Compound & Space group & Theory & Average volume per atom [Å3/atom] \\
\hline
Pb5SnS5Se & Pm & MS-PBEl & 27 \\